Calculated properties

Formula & Symmetry & Theory & Elastic constant C33 [GPa] & Elastic constant C44 [GPa] & Poisson's ratio (Hill average) & Longitudinal speed of sound in a polycrystal [km/s] & Transverse speed of sound in a polycrystal [km/s] & Elastic Debye temperature [K] \\
\hline
PdAgNiSn2 & P3m1 & DFT (PBEsol) & 191.3 & 35.99 & 0.365 & 4.200 & 1.935 & 247.8 \\
Ti4TaW3Al2 & P4mm & DFT (PBEsol) & 240.6 & 62.79 & 0.324 & 5.007 & 2.557 & 339.1 \\
ZnAgVO4 & I-4 & DFT (PBEsol) & 53.95 & 15.49 & 0.366 & 3.929 & 1.806 & 246.3 \\
LaZnGa & P4/nmm & HSE06 hybrid DFT & 86.00 & 31.34 & 0.220 & 3.935 & 2.357 & 268.8 \\